DFT results

ordered AlP₀.₂As₀.₆Sb₀.₂ (R3m), (11-20) facet, 6.1 Å film
functional: PET-MAD-S 1.6+D3(BJ) (machine-learned potential)
surface formation energy: 0.94 J/m²

ordered Ta₀.₅Nb₀.₅N (P-6m2), (11-20) facet, 7.3 Å film
functional: vdW-DF-cx
vacuum work function: 3.95 eV

BN, Si substituting for B in a sheet, 1 in 16
functional: LDA
remark: doubtful
computed maximum bandgap in the neighbourhood of the Fermi energy: 1.657 eV

Al4P2AsSb (Pmm2)
functional: r2SCAN
average electron effective mass: 0.28 m0

MgTiGeO5 (Amm2)
functional: vdW-DF-cx
computed maximum bandgap in the neighbourhood of the Fermi energy: 2.705 eV
computed gap between the highest occupied and lowest unoccupied levels: 2.705 eV

MnS₂ (Pa-3), (001) facet, 8.2 Å film
functional: PBE
remark: doubtful
magnetic moment per atom: 0.55 μB/atom

ZrSnSe₄ (C2/m)
functional: PBE+D3(BJ)
formation energy from the elements: -0.80 eV/atom

Al₃As₂Sb (Imm2), (010) facet, 18.8 Å film
functional: PBE
computed minimum direct band gap: 1.135 eV

ordered Si₀.₇₅Ge₀.₂₅ (Imm2), (010) facet, 6.4 Å film, hydrogen-capped
functional: PBE
ionization energy: 4.69 eV

ordered Hf₀.₅Zr₀.₅N (Pm)
functional: PET-OMat-S (machine-learned potential)
bulk modulus B_0: 243 GPa

Y₃Sc₄InN₈ (Pm), neutral Sc vacancy (site 3 of 4), 32-atom cell
functional: PBE
average outward relaxation of the first-neighbor shell around the defect: 0.189 Å
maximum host-atom displacement: 0.222 Å

HfTeSe (P3m1)
functional: LDA+SOC
density of states within about 0.4 eV of the Fermi energy: 0.254 states/eV per atom

Nb₂CN (R-3m), (10-10) facet, 4.5 Å film
functional: r2SCAN
vacuum work function: 4.17 eV

ordered In₀.₄Ga₀.₂Al₀.₄As (Cm), substitutional Se impurity at the As site (next to 1 Al and 3 In), 1 in 15
functional: vdW-DF-cx
computed gap between the highest occupied and lowest unoccupied levels: 0.000 eV

Al₃P₂As (Cm)
functional: PBE+D3
harmonic average of the effective mass of holes over crystal directions: 0.308 m0

BiSbSeTe₂ (R3m), 2D sheet, 1 layer
functional: HSE06
computed minimum direct band gap: 1.329 eV